Computed values

ordered Sr0.5Ca0.5AlSiN3 (P1, triclinic), T = 600 K | r2SCAN meta-GGA | lattice component of thermal conductivity (κ_l) 6.2 W m-1 K-1 | isotope-pure lattice thermal conductivity (LTC) 6.2 W m-1 K-1 | lattice thermal conductivity of a polycrystal with 100 nm grains 4.1 W m-1 K-1 | lattice thermal diffusivity 2.0 mm²/s | C_V per unit volume 3.03 MJ/(m³ K) | heat-capacity-weighted anharmonic linewidth-to-frequency ratio in percent 2.3
intermetallic Sr2CaBi2 (P-3m1, trigonal) | r²SCAN+rVV10 | square root of the per-axis mean-square displacement (MSD) of Sr at 0 K 0.048 Å | square root of the per-axis mean-square displacement (MSD) of Ca at 0 K 0.063 Å | square root of the per-axis mean-square displacement (MSD) of Bi at 0 K 0.038 Å
gadolinium iron boride (GdFe4B) (P6/mmm, hexagonal) | r2SCAN meta-GGA | mean on-site interatomic force constant (IFC) for Gd 132 N/m | mean on-site interatomic force constant (IFC) for Fe 163 N/m | mean on-site interatomic force constant (IFC) for B 158 N/m
ZrW2 (Fd-3m) | r2SCAN meta-GGA | energy of the highest-frequency phonon mode 32 meV
ZnB2C8N8 (P-3m1, trigonal) | r²SCAN+rVV10 | phonon cutoff frequency 2345 cm-1 | phonon band center 643 cm-1 | equivalent Debye temperature for the first phonon frequency moment 1233 K | max. phononic bandgap width 1330 cm-1 | zero-point energy 119.6 meV per atom | specific heat c_v at 298 K 1.04 J g⁻¹ K⁻¹
CuScOS (R-3m, rhombohedral) | r2SCAN meta-GGA | u_rms of S along c at 298 K 0.076 Å | √⟨u_⊥c²⟩ of S at 298 K 0.084 Å
chromium tin vanadium oxide (CrSnVO6) (P42nm, tetragonal) | r²SCAN+U and HSE06 (remark: signs depend on the cell's orientation) | piezoelectric coefficient d15 7.4 pC/N | piezoelectric coefficient d31 3.0 pC/N | piezoelectric coefficient d33 -2.4 pC/N
emplectite BiCuS2, T = 300 K | r²SCAN+rVV10 | frequency ω at which the normalized cumulative κ_L of 100 nm grains reaches 50% 39 cm-1 | frequency ω at which the normalized cumulative κ_L of 100 nm grains reaches 90% 76 cm-1
BaCaGeO4 (P21/m, monoclinic), negative charge carriers (e⁻) | r²SCAN with spin–orbit coupling | thermoelectric power at 600 K and a carrier density of 1e+18 cm⁻³ -487 μV/K | thermoelectric power at 600 K and a carrier density of 1e+19 cm⁻³ -292 μV/K | thermoelectric power at 600 K and a carrier density of 1e+20 cm⁻³ -120 μV/K
magnesium cadmium selenide (MgCd2Se3) (Imm2, orthorhombic) | r2SCAN meta-GGA | powder d_eff 14.7 pm/V | d_max for E(2ω) ∥ E(ω) 20.2 pm/V | Miller's delta 0.158 pm/V
Cu(C4H4N2)(SCN) (P21, monoclinic) | r²SCAN and r²SCAN+rVV10 (remark: signs depend on the cell's orientation) | Pockels coefficient r63 0.46 pm/V | Pockels coefficient r41 0.09 pm/V
Ba3Sb2 (P-3m1) | r²SCAN+rVV10 | mean on-site interatomic force constant (IFC) for Ba 47 N/m | mean on-site interatomic force constant (IFC) for Sb 60 N/m
Re2O5(SO4)2 (Pba2, orthorhombic) | r²SCAN+rVV10 and r²SCAN | C11 36.7 GPa | C12 16.4 GPa | C13 12.0 GPa | C22 74.2 GPa | C23 14.2 GPa | C33 25.2 GPa
tin fluoride (SnF3) (Fm-3m, cubic), negative charge carriers (e⁻) | r²SCAN with spin–orbit coupling | thermoelectric power at 300 K and a carrier density of 1e+18 cm⁻³ -529 μV/K | thermoelectric power at 300 K and a carrier density of 1e+19 cm⁻³ -332 μV/K | thermoelectric power at 300 K and a carrier density of 1e+20 cm⁻³ -151 μV/K | thermoelectric power at 300 K and a carrier density of 1e+21 cm⁻³ -41 μV/K
SrBiSbO6 (P-31c, trigonal) | r2SCAN meta-GGA | square root of the per-axis mean-square displacement (MSD) of Sr at 298 K 0.091 Å | square root of the per-axis mean-square displacement (MSD) of Bi at 298 K 0.073 Å | square root of the per-axis mean-square displacement (MSD) of Sb at 298 K 0.072 Å | square root of the per-axis mean-square displacement (MSD) of O at 298 K 0.095 Å
copper indium sulfide (CuInS2) (Pna21, orthorhombic) | r2SCAN meta-GGA | square root of the per-axis mean-square displacement (MSD) of Cu at 298 K 0.129 Å | square root of the per-axis mean-square displacement (MSD) of In at 298 K 0.104 Å | square root of the per-axis mean-square displacement (MSD) of S at 298 K 0.100 Å
barium neodymium palladium oxide (BaNd2PdO5) (P4/mbm, tetragonal) | r2SCAN meta-GGA | u_rms of O along c at 298 K 0.089 Å | √⟨u_⊥c²⟩ of O at 298 K 0.095 Å
α″-Fe8N | r2SCAN meta-GGA | square root of the per-axis mean-square displacement (MSD) of Fe at 0 K 0.039 Å | square root of the per-axis mean-square displacement (MSD) of N at 0 K 0.051 Å
V2O5 (C2/m), holes | HSE06 with spin–orbit coupling | thermoelectric power at 300 K and a carrier density of 1e+18 cm⁻³ 737 μV/K | thermoelectric power at 300 K and a carrier density of 1e+19 cm⁻³ 539 μV/K | thermoelectric power at 300 K and a carrier density of 1e+20 cm⁻³ 343 μV/K | thermoelectric power at 300 K and a carrier density of 1e+21 cm⁻³ 159 μV/K
δ-Lu6UO12 | r2SCAN meta-GGA | highest infrared-active longitudinal optical mode frequency 667 cm-1
La2SnO5 (Pbam), electrons | r²SCAN with spin–orbit coupling | thermoelectric power at 600 K and a carrier density of 1e+18 cm⁻³ -481 μV/K | thermoelectric power at 600 K and a carrier density of 1e+19 cm⁻³ -286 μV/K | thermoelectric power at 600 K and a carrier density of 1e+20 cm⁻³ -123 μV/K
Hf3Ge2 (P4/mbm) | r2SCAN meta-GGA | sum of the 0 K compliance matrix elements S11 and S12 3.77 1/TPa | elastic compliance constant s13 at T = 0 K -1.60 1/TPa | elastic compliance constant s33 at T = 0 K 6.00 1/TPa
cubic Zr3N4 | r2SCAN meta-GGA (remark: signs depend on the cell's orientation) | ionic contribution to the Pockels coefficient r41 1.34 pm/V
yttrium sulfide (Y2S3) (Pnma, orthorhombic) | r2SCAN meta-GGA | square root of the per-axis mean-square displacement (MSD) of Y at 0 K 0.039 Å | square root of the per-axis mean-square displacement (MSD) of S at 0 K 0.050 Å